First-principles data

The (110) surface of MgRhZnZr (No. 216) (slab thickness = 9.1 Å) was studied in WC, where its work function equals 3.83 eV.

Within DFT-r2SCAN, the (001) surface of Ag2In (No. 63) (slab thickness = 7.2 Å) is found to have a work function of 4.33 eV.

The (100) surface of IrLaOSb (No. 129) (slab thickness = 8.4 Å) was studied in DFT-r2SCAN, where its work function equals 3.55 eV.

A (001)-oriented film of AlLa3Mg (~11 Å thick ({110} of the parent tetragonal lattice), outermost La replaced by Lu) was studied in DFT-PBEsol, where its work function equals 3.52 eV.